When wurtzite AlN with In on 8.33% of the cation sites ((0001) film at +1% biaxial strain, one quasi-random Al44In4N48 cell) is calculated with r2SCAN+rVV10, the density (ρ) is 3.683 g/cc, the effective polar phonon frequency perpendicular to c is 638 cm^-1 and the effective polar phonon frequency (∥ c) is 590 cm^-1.
We ran r2SCAN+rVV10 on polar orthorhombic (Pca21) HfO2 ((011) film at -1% biaxial strain) and found that its density (ρ) is 10.680 g/cc and its ω_eff of the polar phonons is 320 cm^-1.
When monoclinic P21/c HfO2 with 12.5% cation-site Bi doping and 3.12% of O sites vacant for charge compensation (cell and ions relaxed to zero stress, single Hf28Bi4O62 SQS cell) is calculated with r2SCAN+rVV10, the density (ρ) is 9.927 g/cc and the ω_eff of the polar phonons is 313 cm^-1.
When Si-doped m-ZrO2 (space group P21/c), 6.25 cat.% Si, with uncompensated O vacancies at 3.12% of O sites (cell and ions relaxed to zero stress, single Zr30Si2O62 SQS cell) is calculated with r2SCAN+rVV10, the density (ρ) is 5.599 g/cc and the ω_eff of the polar phonons is 352 cm^-1.
When Hf0.5Zr0.5O2:(Y,Ta) in the polar Pca2₁ phase, on 6.25% and 6.25% of cation sites respectively ((001) layer biaxially strained by +2%, one Hf14Zr14Y2Ta2O64 quasirandom cell, no configurational averaging) is calculated with r2SCAN+rVV10, the density (ρ) is 8.001 g/cc and the ω_eff of the polar phonons is 279 cm^-1.
We ran r2SCAN+rVV10 on monoclinic (P21/c) Hf0.5Zr0.5O2 with Gd on 6.25% of the cation sites and Ta on 6.25% of the cation sites (stress-free, one quasi-random Hf14Zr14Gd2Ta2O64 cell) and found that its density (ρ) is 8.147 g/cc and its ω_eff of the polar phonons is 339 cm^-1.
We ran r2SCAN+rVV10 on tetragonal (P42/nmc) Hf0.5Zr0.5O2 with Ga on 6.25% of the cation sites and compensating vacancies on 1.56% of the O sites (clamped to the polar phase's (001) plane at -2% biaxial strain, in its own lowest orientation, one quasi-random Hf15Zr15Ga2O63 cell) (remark: the tetragonal cell is distorted, and is tetragonal only on average) and found that its density (ρ) is 8.164 g/cc and its ω_eff of the polar phonons is 242 cm^-1.
We ran r2SCAN+rVV10 on wurtzite Al0.67Sc0.33N with Mg on 8.33% of the cation sites and O on 8.33% of the anion sites (stress-free, one quasi-random Al28Sc16Mg4N44O4 cell) and found that its density (ρ) is 3.359 g/cc, its effective polar phonon frequency perpendicular to c is 603 cm^-1 and its effective polar phonon frequency (∥ c) is 444 cm^-1.
We ran GGA-PBEsol on randomly distributed N interstitials in Si2 W1 [I4/mmm] (c = 3.2/100 per lattice site) and found that its D_calc is 9.79 g/cc and its relative volume difference from the pristine crystal with the same number of sites (uncertain by 0.5 percentage points or more) is 2.2 %.
When monoclinic P21/c Hf0.5Zr0.5O2 doped with 6.25% Si on the cation sites (epitaxially strained to the (001) plane of the polar phase at +3% biaxial strain, in its own lowest-energy orientation, single Hf15Zr15Si2O64 SQS) is calculated with r2SCAN+rVV10, the density (ρ) is 7.517 g/cc and the ω_eff of the polar phonons is 342 cm^-1.
When monoclinic (P21/c) HfO2 with Gd on 3.12% of the cation sites and Ta on 3.12% of the cation sites (stress-free, one quasi-random Hf30GdTaO64 cell) is calculated with r2SCAN+rVV10, the density (ρ) is 10.143 g/cc and the ω_eff of the polar phonons is 343 cm^-1.
When wurtzite ZnO with In on 12.5% of the cation sites and compensating vacancies on 6.25% of the cation sites (stress-free, one quasi-random Zn39In6O48 cell) is calculated with r2SCAN+rVV10, the density (ρ) is 5.786 g/cc, the effective polar phonon frequency perpendicular to c is 381 cm^-1 and the effective polar phonon frequency (∥ c) is 326 cm^-1.
When GaN (wurtzite), B content 16.7% of cation sites ((0001) layer biaxially strained by +1%, one Ga40B8N48 quasirandom cell, no configurational averaging) is calculated with r2SCAN+rVV10, the density (ρ) is 5.900 g/cc, the effective polar phonon frequency perpendicular to c is 541 cm^-1 and the effective polar phonon frequency (∥ c) is 448 cm^-1.
When lanthanum and tantalum co-doped Hf0.5Zr0.5O2, monoclinic P21/c polymorph, 6.25% and 6.25% of cation sites respectively (epitaxially strained to the (001) plane of the polar phase at 0% biaxial strain, in its own lowest-energy orientation, single Hf14Zr14La2Ta2O64 SQS) is calculated with r2SCAN+rVV10, the density (ρ) is 8.072 g/cc and the ω_eff of the polar phonons is 332 cm^-1.
When amorphous TaSi2 (melt-quenched) is calculated with GGA-PBEsol (remark: a learned potential made the glass), the mass density (ρm) is 8.57 g/cc and the volume change from the P6222 crystal with as many atoms (uncertain by 0.5 points or more) is 7 %.
We ran GGA-PBEsol on randomly placed O atoms on N sites in TaN [Fm-3m] (12.0 per 100 lattice sites, or 24% of the N sites) (remark: the perfect host distorts too; the lattice partly rebuilt itself on relaxing; a cell changed shape, which a film might not allow) and found that its D_calc is 14.7 g/cc and its relative volume difference from the pristine crystal with the same number of sites (uncertain by 0.5 percentage points or more) is 5.1 %.
When polar orthorhombic (Pca21) ZrO2 with Pb on 3.12% of the cation sites and compensating vacancies on 1.56% of the O sites (stress-free, one quasi-random Zr31PbO63 cell) is calculated with r2SCAN+rVV10, the density (ρ) is 6.156 g/cc and the ω_eff of the polar phonons is 301 cm^-1.
When Hf0.5Zr0.5O2 with the tetragonal P42/nmc structure (epitaxially strained to the (111) plane of the polar phase at -3% biaxial strain, in its own lowest-energy orientation, single Hf16Zr16O64 SQS) is calculated with r2SCAN+rVV10 (remark: the tetragonal cell is distorted, and is tetragonal only on average), the density (ρ) is 7.968 g/cc and the ω_eff of the polar phonons is 306 cm^-1.
When monoclinic P21/c ZrO2 doped with 6.25% Ce on the cation sites (epitaxially strained to the (001) plane of the polar phase at 0% biaxial strain, in its own lowest-energy orientation, single Zr30Ce2O64 SQS) is calculated with r2SCAN+rVV10, the density (ρ) is 5.949 g/cc and the ω_eff of the polar phonons is 341 cm^-1.
We ran r2SCAN+rVV10 on wurtzite AlN with B on 8.33% of the cation sites, with the dopants filling whole columns along c (stress-free, Al44B4N48 cell) and found that its density (ρ) is 3.309 g/cc, its effective polar phonon frequency perpendicular to c is 678 cm^-1 and its effective polar phonon frequency (∥ c) is 630 cm^-1.
When wurtzite Al0.75Sc0.25N with 8.33% Ti on the cation sublattice and 8.33% C on the anion sublattice (cell and ions relaxed to zero stress, single Al32Sc12Ti4C4N44 SQS cell) is calculated with r2SCAN+rVV10, the density (ρ) is 3.420 g/cc, the effective polar phonon frequency perpendicular to c is 617 cm^-1 and the effective polar phonon frequency (∥ c) is 486 cm^-1.
When tetragonal P42/nmc Hf0.5Zr0.5O2 with Al substituting 12.5% of the cation sites and charge-compensating vacancies on 3.12% of the O sites (epitaxially strained to the (111) plane of the polar phase at +2% biaxial strain, in its own lowest-energy orientation, single Hf14Zr14Al4O62 SQS) is calculated with r2SCAN+rVV10 (remark: the tetragonal cell is distorted, and is tetragonal only on average), the density (ρ) is 7.562 g/cc and the ω_eff of the polar phonons is 266 cm^-1.
When tetragonal P42/nmc Hf0.5Zr0.5O2 with Mg substituting 3.12% of the cation sites and charge-compensating vacancies on 1.56% of the O sites (epitaxially strained to the (001) plane of the polar phase at -2% biaxial strain, in its own lowest-energy orientation, single Zr16Hf15MgO63 SQS) is calculated with r2SCAN+rVV10, the density (ρ) is 8.147 g/cc and the ω_eff of the polar phonons is 195 cm^-1.
When polar orthorhombic (Pca21) Hf0.5Zr0.5O2 with Ca on 9.38% of the cation sites and compensating vacancies on 4.69% of the O sites (stress-free, one quasi-random Zr15Hf14Ca3O61 cell) is calculated with r2SCAN+rVV10 (remark: a more distorted form of the stress-free polar phase is lower), the density (ρ) is 7.554 g/cc and the ω_eff of the polar phonons is 257 cm^-1.
We ran rev-vdW-DF2 on solid Al2(C7H16NO2)2(Me)4 (C7H16NO2 has SMILES COCCNCC(C)(C)[O-]) (molecular crystal, space group P-1, Z = 2 in the primitive cell) and found that its D_calc is 1.125 g/cc.
When tetragonal (P42/nmc) Hf0.5Zr0.5O2 with Sn on 6.25% of the cation sites and uncompensated vacancies on 1.56% of the O sites (stress-free, one quasi-random Hf15Zr15Sn2O63 cell) is calculated with r2SCAN+rVV10, the density (ρ) is 8.204 g/cc and the ω_eff of the polar phonons is 181 cm^-1.
We ran r2SCAN+rVV10 on polar orthorhombic (Pca21) HfO2 with Pb on 3.12% of the cation sites and compensating vacancies on 1.56% of the O sites (stress-free, one quasi-random Hf31PbO63 cell) and found that its density (ρ) is 10.522 g/cc and its ω_eff of the polar phonons is 305 cm^-1.
We ran rev-vdW-DF2 on solid C9H27PSi3 (SMILES C[Si](C)(C)P([Si](C)(C)C)[Si](C)(C)C) (molecular crystal, space group P21/c, Z = 4 in the primitive cell) and found that its D_calc is 1.052 g/cc, its lattice parameter along the unique axis is 14.851 Å and its lowest non-acoustic phonon frequency at the Gamma point is 20 cm^-1.
When monoclinic P21/c HfO2 doped with 6.25% Ti on the cation sites (epitaxially strained to the (001) plane of the polar phase at +2% biaxial strain, in its own lowest-energy orientation, single Hf30Ti2O64 SQS) is calculated with r2SCAN+rVV10, the density (ρ) is 9.846 g/cc and the ω_eff of the polar phonons is 339 cm^-1.
When ZrO2 (polar orthorhombic Pca2₁) doped with Gd on 6.25% of the cation sublattice and charge-balanced by vacancies on 1.56% of O sites ((111) layer biaxially strained by -1%, one Zr30Gd2O63 quasirandom cell, no configurational averaging) is calculated with r2SCAN+rVV10, the density (ρ) is 6.181 g/cc and the ω_eff of the polar phonons is 289 cm^-1.
We ran r2SCAN+rVV10 on wurtzite ZnO with Se on 4.17% of the anion sites (stress-free, Zn48O46Se2 cell) and found that its density (ρ) is 5.801 g/cc, its effective polar phonon frequency perpendicular to c is 392 cm^-1 and its effective polar phonon frequency (∥ c) is 369 cm^-1.
We ran rev-vdW-DF2 on solid Sn(C12H28NP2Te2)2 (C12H28NP2Te2 has SMILES CC(C)P(=[Te])(N=P([Te-])(C(C)C)C(C)C)C(C)C) (molecular crystal, space group C2/c, 4 formula units per primitive cell) and found that its D_calc is 1.996 g/cc and its lattice parameter along the unique axis is 9.678 Å.